hybrid DFT (HSE06) run on CsInO2 (Pbca, no. 61) finished: calculated minimum vertical gap between the valence and conduction bands = 3.45 eV
hybrid DFT (HSE06) run on K2ZnI4 (P21, no. 4) finished: calculated minimum vertical gap between the valence and conduction bands = 4.31 eV
DFT (r2SCAN) run on RbVWO6 (Cc, no. 9) finished: calculated minimum vertical gap between the valence and conduction bands = 3.06 eV
hybrid DFT (HSE06) run on Tl2SnSiTe4 (P21/c, no. 14) finished: calculated minimum vertical gap between the valence and conduction bands = 1.37 eV
hybrid DFT (HSE06) run on NaGdTi2O6 (Cmcm, no. 63) finished: calculated minimum vertical gap between the valence and conduction bands = 3.74 eV, calculated band gap with SOC = 3.72 eV
hybrid DFT (HSE06) run on TlScTe2 (R-3m, no. 166) finished: calculated minimum vertical gap between the valence and conduction bands = 1.09 eV, calculated band gap with SOC = 0.38 eV
hybrid DFT (HSE06) run on MgZnTeSe (R3m, no. 160) finished: calculated minimum vertical gap between the valence and conduction bands = 2.54 eV
r2SCAN+U run on CsCuO (Cmcm, no. 63) finished: calculated minimum vertical gap between the valence and conduction bands = 1.71 eV, calculated band gap with SOC = 1.70 eV
r2SCAN+U run on Ni2Ge3O8 (C2/m, no. 12) finished: calculated minimum vertical gap between the valence and conduction bands = 3.07 eV
hybrid DFT (HSE06) run on LuB3O6 (Cc) finished: calculated minimum vertical gap between the valence and conduction bands = 7.51 eV
hybrid DFT (HSE06) run on SiC4 (Pn-3m, no. 224) finished: calculated minimum vertical gap between the valence and conduction bands = 4.96 eV
DFT (r2SCAN) run on AuTa3O8 (P-1, no. 2) finished: calculated minimum vertical gap between the valence and conduction bands = 1.37 eV
DFT (r2SCAN) run on Ba3LaInP4 (R3m, no. 160) finished: calculated minimum vertical gap between the valence and conduction bands = 0.51 eV
hybrid DFT (HSE06) run on Be2PN3 (Imm2, no. 44) finished: calculated minimum vertical gap between the valence and conduction bands = 4.08 eV, ρ = 3.27 g/cc, decomposition energy (negative if stable) = 18 meV/atom
hybrid DFT (HSE06) run on CaSn2O4 (Imma, no. 74) finished: calculated minimum vertical gap between the valence and conduction bands = 2.63 eV, calculated band gap with SOC = 2.22 eV
DFT (r2SCAN) run on LiCaMgPTe (P3m1) finished: calculated minimum vertical gap between the valence and conduction bands = 2.75 eV
r2SCAN+rVV10 run on TlBi2SbTe2I6 (C2, no. 5) finished: calculated minimum vertical gap between the valence and conduction bands = 1.59 eV
hybrid DFT (HSE06) run on Sr2(NO3)(OH)3 (P-62m, no. 189) finished: calculated minimum vertical gap between the valence and conduction bands = 5.25 eV
r2SCAN+U run on NiVO3 (P-1, no. 2) finished: calculated minimum vertical gap between the valence and conduction bands = 1.20 eV
hybrid DFT (HSE06) run on TlAgBi2SnS5 (R3m) finished: calculated minimum vertical gap between the valence and conduction bands = 0.92 eV
hybrid DFT (HSE06) run on chalcopyrite ZnGeN2 finished: calculated minimum vertical gap between the valence and conduction bands = 3.02 eV, ρ = 6.08 g/cc, decomposition energy (negative if stable) = 9 meV/atom; vs experiment: ZnGeN2 (orthorhombic, Pna21): band gap = 3.3 eV (direct)
hybrid DFT (HSE06) run on GeTe (P213) finished: calculated minimum vertical gap between the valence and conduction bands = 1.10 eV
r2SCAN+rVV10 run on AgRhS2 (R3m, no. 160) finished: calculated minimum vertical gap between the valence and conduction bands = 0.97 eV
hybrid DFT (HSE06) run on CuHgCdZnAlTe5 (P1, no. 1) finished: calculated minimum vertical gap between the valence and conduction bands = 1.53 eV